Computed values

α-phase Al2O3(0001) surface after hydroxylation, with an areal density of bridging OH of 15.3 nm⁻², reaction O-H* + O-Hf(OH)3* → (O)2Hf(OH)2* + H2O (condensation; following O-H* + HfCl4 → O-HfCl3* + HCl and then O-HfCl3* + H2O → O-HfCl2(OH)* + HCl and then O-HfCl2(OH)* + H2O → O-HfCl(OH)2* + HCl and then O-HfCl(OH)2* + H2O → O-Hf(OH)3* + HCl; the grafted Hf is bonded to one O and two OH of the surface), 1.37 nm² cell by RPBE//r2SCAN+rVV10 (remark: not checked against measurements) → activation barrier 0.63 eV, reverse activation energy from the adsorbed products 0.33 eV, E_a,overall incl. desorption (largest energy increase from any state to a later one) 1.11 eV
H-covered Si(111) surface, apart from the reacting sites, reaction SiCl4(g) → SiCl3* + Cl* (dissociative adsorption) at two neighbouring top atoms (bare Si and bare Si), 1.15 nm² cell by r2SCAN+rVV10 → product-state bond length of the newly formed Si–Si bond 2.36 angstrom, product-state bond length of the newly formed Cl–Si bond 2.08 angstrom
slab model of the orthorhombic Pbcn Hf0.5Zr0.5O2 (001) surface (free-standing, 4 cation layers), indexed on a 5.0 × 5.7 × 5.2 Å cell, Hf and Zr in alternate planes, bare by one-shot HSE06 on r2SCAN+rVV10 orbitals and geometries (remark: not checked against measurements; the k-mesh can miss a band edge) → ionisation energy I (mean of top and bottom faces) 7.66 eV, average electron affinity (EA) of the top and bottom surfaces 2.49 eV, calculated E_gap (counting any surface states) 5.17 eV
decomposition of surface-bound HCOOH to surface-bound HCOO and hydrogen adatom on W(110) by r2SCAN+rVV10//rev-vdW-DF2 (remark: the same calculation in rev-vdW-DF2 missed its lab check) → energy barrier for the surface reaction from the adsorbed initial state 0.67 eV, apparent activation barrier, referenced to the gas-phase reactant -1.44 eV
the gas-phase reaction V(NiPr2)4 → VH(NiPr2)3 + iPrN=CMe2 by ωB97M-V//PBE0-D3(BJ) (remark: not checked against measurements) → ΔH_298K for the reaction 96.1 kJ/mol, reaction free energy at 298 K and 1 bar 23 kJ/mol, reaction free energy at 500 K and 1 bar -25 kJ/mol, reaction free energy at 700 K and 1 bar -73 kJ/mol
the gas-phase dissociative electron attachment e⁻ + FeF2(CO) → FeF2⁻ + CO by PBE0-D3(BJ)//ωB97X-D3(BJ) (remark: not checked against measurements) → 0 K thermochemical limit for the reaction -0.88 eV
HfSb2 (P4/nmm), r2SCAN structure by r2SCAN + Boltzmann transport with a constant mean free path (remark: this method missed its lab check; may not be converged; so anisotropic that a polycrystal's value can lie far from the mean) → ordinary Hall coefficient for B ∥ a and ω_cτ ≪ 1 at 295 K (R_H < 0 for electrons) 3.77 ×10⁻¹⁰ m³/C, ordinary Hall coefficient R_0 in the low-field limit (T = 295 K, H ∥ c, negative for electrons) 2.62 ×10⁻¹⁰ m³/C, directionally averaged low-field Hall coefficient R_0 at T = 295 K 3.38 ×10⁻¹⁰ m³/C
amorphous InGaZnO4, Zn atom (bonded to 5 O; 3.90 Å from the defect) at interstitial H (charge -1; as a hydroxyl; nearest metals Zn at 2.2 Å, Ga at 2.4 Å, Ga at 2.6 Å, In at 2.7 Å and Ga at 3.1 Å) by r2SCAN (remark: such values missed their lab check; a learned potential made the glass; the structure isn't a minimum in HSE06; metals trap two of the electrons, and in HSE06 such forms are almost never as stable as charge +1; includes a lasting rearrangement of the glass) → ⁶⁷Zn quadrupolar coupling constant C_Q 10.5 MHz, quadrupolar asymmetry parameter η_Q 0.32
wurtzite AlN, Pt replacing Al (PtAl), charge -3, atom: N with 3 Al at 1.79 to 1.80 Å, 2.5 Å from the defect by r2SCAN ΔSCF (remark: such values missed their lab check) → N 1s core-electron binding energy shift (ΔCEBE) relative to the pristine lattice -2.80 eV, initial-state contribution to the N 1s core-level shift relative to the perfect crystal -2.49 eV, screening contribution to the N 1s binding-energy shift with respect to the pristine crystal -0.31 eV
alpha-cristobalite SiO2 (101) surface, single silanol coverage 4.9 /nm², reaction O-SiMe3* + SiCl4 → O-SiCl3* + SiMe3Cl (inhibitor's displacement; following O-H* + SiMe3(NMe2) → O-SiMe3* + HNMe2; the grafted Si is bonded to one O of the surface), 1.63 nm² cell by RPBE//r2SCAN+rVV10 (remark: not checked against measurements) → transition-state energy relative to the adsorbed state 3.82 eV, apparent activation energy (TS relative to the separated reactants) 4.13 eV, reverse activation energy from the adsorbed products 4.03 eV, E_a,overall incl. desorption (largest energy increase from any state to a later one) 4.13 eV
Pb2ZrTiO6 (R3m), Zn at an interstitial site (Zn_{i}) by r2SCAN (remark: a lower state may be missing) → number of unpaired electrons in the +2 charge state 0.0, number of unpaired electrons in the +1 charge state 1, number of unpaired electrons in the 0 charge state 0.0
gas-phase addition reaction of WO2Cl2 with H2O giving WO(OH)2Cl2 by PW6B95-D3(BJ)//ωB97X-D3(BJ) (remark: not checked against measurements) → 298 K reaction enthalpy -40.4 kJ/mol
the aqueous cleavage of the Si-O bond of Si(OH)3-OAs(OH)2 (a cluster model of arsenic-doped oxide) by acid hydrolysis with H3O⁺, 3 further explicit waters, etchant at 1 mol/L, associative path by ωB97M-V/C-PCM//B3LYP-D4 (remark: this method missed its lab check; the change with temperature is unreliable; probably too high, as the hydronium must stay beside the bond) → log10 k (Eyring, per bond, k in s⁻¹, 80 °C, 1 M etchant) -0.2, log10 k (Eyring, per bond, k in s⁻¹, 160 °C, 1 M etchant) 0.2
HfO2 in the tetragonal P42/nmc phase with 6.25% aluminum and 6.25% niobium substitution on the cation sublattice, clamped to the polar phase's (001) plane at -2% biaxial strain, in its own lowest orientation, one quasi-random Hf28Al2Nb2O64 cell by r2SCAN+rVV10 (remark: the tetragonal cell is distorted, and is tetragonal only on average) → effective coordination number of O 3.0, average first-shell bond length of O 2.078 angstrom
single F-for-O substitution in an amorphous oxide with cation composition In:Ga:Zn = 2:1:1, mean over sites, Fermi level at the conduction band minimum, against ½F2 and ½O2 by HISS (remark: a learned potential made the glass; not checked against measurements; some sites trap no further electrons) → formation energy in charge state +1 -0.49 eV
pristine ruthenium (0001) substrate, surface Ru atom (bonded to H and 9 Ru, and to C of the adsorbate; level with the adsorbate-free surface's top heavy atom; one of 3 alike) beside reacted GaEt3 (split into C2H5Ga (on Ru) and 2 × C2H5 (on Ru)), coverage 0.99 per nm² by r2SCAN+rVV10 (remark: other products may be lower) → d(Ru–H) 1.94 angstrom, length of the shortest ruthenium–ruthenium bond 2.58 angstrom, Ru-Ru bond length (max) 2.74 angstrom, d(Ru–C_ads) 2.36 angstrom
lutetium-doped wurtzite GaN (33.3% of cation sites), (0001) film at +1% biaxial strain, one quasi-random Ga32Lu16N48 cell, single domain by r2SCAN+rVV10 (remark: this method missed its lab check) → d33,f along the film normal 9.77 pm/V
gaseous Li(OH), name: hydroxolithium by ωB97M-V//ωB97X-D3(BJ) (remark: not checked against measurements) → IE_v 9.22 eV, IP_ad 8.75 eV, vertical electron affinity 0.02 eV
amorphous gallium-zinc oxide (5:1 Ga:Zn), H atom (neighbours Ga at 1.75 Å (which has 4 O), Ga at 2.03 Å (3 O), Ga at 2.19 Å (3 O); nearest O at 2.33 and 2.64 Å) at an O vacancy holding one H (charge 0; as H on metal; the missing O was bonded to 3 Ga; nearest metals Ga at 1.3 Å, Ga at 1.7 Å, Ga at 2.8 Å, Ga at 3.3 Å and Ga at 3.5 Å) by HSE06 on r2SCAN geometries (remark: a learned potential made the glass; this form is never the stable one in HSE06) → s-like net spin within the atom's PAW radius 0.042 electrons
an N dangling bond (backed by three Ga) near the interface of Si3N4 on the polar faces of GaN, 1.0 Å into the GaN from interface 2, the N face, (000-1), of GaN against Si3N4, total charge 0, reaction: among the atoms of N• + H2, a step that breaks N-Si and forms N-H and Si-N by r2SCAN+rVV10 (remark: one path at one site in one model; not checked against measurements) → IS energy referenced to the separated reactants, neutral dangling bond and gas-phase H2 -0.46 eV, ΔE of reaction, isolated reactants to isolated products 0.50 eV
SiMe3(NEt2) adsorbed on bare θ-TaN(0001), ending in Ta, coverage 1.12 per nm², intact by rev-vdW-DF2 (remark: the same calculation in r2SCAN+rVV10 missed its lab check; the surface is metastable, as it has a lower form; at best metastable, as a reacted form is lower in r2SCAN+rVV10) → adsorption energy (negative if bound) -0.83 eV
added Ge atom in a-WN, relaxed from the largest voids, mean over sites by r2SCAN (remark: a learned potential made the glass) → electrons lost by Ge at its resting site (Bader analysis) 0.47 e, volume of the Bader basin of Ge at its resting site 14.0 Å³, μ(Ge) at the equilibrium site 0.0 μ_B, first-neighbour distance of the Ge atom at its local energy minimum 2.14 angstrom
gas-phase dissociative ionization e⁻ + InEt3 → InEt2⁺ + C2H5 + 2 e⁻ by CCSD(T)//ωB97X-D3(BJ) (remark: not checked against measurements) → 0 K thermochemical limit for the reaction 8.18 eV
substitutional tantalum on an copper site in a-Cu50Ta50, mean over sites by RPBE on r2SCAN geometries (remark: not checked against measurements; a learned potential made the glass; some hops differ from the host atom's; only 2 sites gave a value; sites were chosen for an easy hop of the host's atom) → E_b(solute–V_Cu), neighbouring pair, positive for attraction 0.57 eV
β-Si3N4(0001) (6.0 NH2/nm², 6.0 NH/nm²), Hf atom (in C6H18HfN3; bonded to 3 N, and to 2 N of the surface) of the adsorbed product of the step N-H* + HfCp(NMe2)3 → N-Hf(NMe2)3* + CpH, coverage 0.67 per nm² by PBEsol ΔSCF on r2SCAN+rVV10 geometries (remark: not checked against measurements; the product may have lower forms; less sure for a transition metal in a compound) → hafnium 4f7/2 binding energy minus that of hafnium bonded to 3 nitrogen and 5 carbon atoms in gaseous HfCp(NMe2)3 -1.32 eV
Nb(NH2) + NH2 dissociation channel of the isolated Nb(NH2)2 molecule by r2SCAN-D4//ωB97X-D3(BJ) (remark: not checked against measurements) → BDE(0 K) 3.81 eV
dissociative electron attachment to gas-phase Pd(OAc) giving Pd⁻ + OAc by r2SCAN-D4//ωB97X-D3(BJ) (remark: not checked against measurements) → 0 K thermochemical limit for the reaction 2.23 eV
amorphous In-Ga oxide (In:Ga = 1:1), Ga atom (bonded to 5 O; to 4 O without the defect; 3.70 Å from the defect) at an O vacancy (charge +2; the missing O was bonded to 2 In and 1 Ga; nearest metals In at 2.1 Å, In at 2.4 Å, Ga at 2.6 Å, Ga at 3.6 Å and In at 3.7 Å) by r2SCAN (remark: not checked against measurements; a learned potential made the glass; includes a lasting rearrangement of the glass; without the cell's charged background, about 0.2 eV higher per unit of positive charge; with the core hole its sign may differ) → initial-state contribution to the Ga 1s binding energy shift from the average over Ga atoms in the defect-free film 0.26 eV, initial-state Ga 1s core-level shift (CLS) from the same atom's binding energy in the pristine structure 0.19 eV
reaction (MeCp)* → cyclo[C(CH2)CHCHCHCH]* + H* on Sc/Si-terminated ScSi(010) (axes c < a < b) by r2SCAN+rVV10//rev-vdW-DF2 (remark: the same calculation in rev-vdW-DF2 missed its lab check) → energy barrier for the surface reaction from the adsorbed initial state 1.04 eV
an O vacancy in a stack of amorphous HfO2 between TiN(111) electrodes with 5.2 more O per nm², 5.5 Å from the electrode's outer plane at interface 1, in the amorphous HfO2, at a site bonded to 4 Hf, 8.6×10¹³ per cm² by r2SCAN (remark: one site in one model) → number of electrons transferred from the defect to the electrode (Bader) 0.20, shortest cross-vacancy Hf-Hf distance 3.04 angstrom
ZnO in the P63mc structure containing 5.9×10²⁰ hafnium impurities per cubic centimeter on 1.39% of the zinc lattice positions, periodic array of neutral dopants, at the undoped r2SCAN lattice, no spin-orbit coupling by r2SCAN (remark: the same calculation in HSE06 missed its lab check) → Fermi level relative to the valence band maximum 2.414 eV, blue shift of the absorption edge 1.319 eV, electron Drude effective mass 0.472 m0, unscreened plasma frequency 1.85 eV
wurtzite GaN, O at an interstitial site (O_{i}), charge -2 by r2SCAN (remark: such values missed their lab check, which had only other elements) → ΔE_B(Ga 2p) relative to the perfect crystal (initial state, mean of 3 atoms 1.9 Å from the defect centre) -1.40 eV, ΔE_B(Ga 2p) relative to the perfect crystal (initial state, mean of 3 atoms 2.5 Å from the defect centre) -0.83 eV, ΔE_B(Ga 2p) relative to the perfect crystal (initial state, mean of 3 atoms 3.8 Å from the defect centre) -0.81 eV